DFT results

Compound, Symmetry, Case, Method, Remark, Result
cubic osmium monosilicide (OsSi), "Pm-3m, no. 221", "isolated 3.95 nm thick (110) slab, at 300 K, for charge transport in the [1-10] direction in a slab of 19 atomic planes", DFT-r2SCAN, not checked against measurements, ballistic conductance per width 17.9 G₀/nm; ballistic conductance per cross-sectional area 0.352 ×10¹⁵ S/m²; ratio to the bulk's ballistic conductance per area 0.770; ratio to the bulk's conductivity (at the same constant relaxation time) 0.528
tetragonal tungsten silicide (WSi2), "I4/mmm, no. 139", "isolated 1.14 nm thick (110) slab, 5 atomic layers thick, top surface covered by an ordered hydrogen overlayer at 5.6 atoms nm⁻², T = 300 K, current ∥ [1-1-1]", DFT-r2SCAN, not checked against measurements, ballistic conductance per width 5.76 G₀/nm; ballistic conductance per cross-sectional area 0.393 ×10¹⁵ S/m²; ratio to the bulk's ballistic conductance per area 2.58; ratio to the bulk's conductivity (at the same constant relaxation time) 1.43; ratio to the clean film's ballistic conductance (along the same crystal direction) 0.976